{"formula": "Ge₂SbInTe₅", "sg": "P3m1", "xc": "PBE", "remark": "doubtful: it includes the strain energy of another functional's geometry", "formation energy per atom [eV/atom]": -0.14}
{"formula": "WReS₄", "case": "2D sheet, under an in-plane biaxial strain of +2%", "xc": "PBEsol", "mean nearest-neighbor separation [angstrom]": 2.385, "out-of-plane distance between the outermost atoms [angstrom]": 3.214, "shortest bond length from W to its first coordination sphere [angstrom]": 2.396, "maximum first-shell bond length around tungsten [angstrom]": 2.449}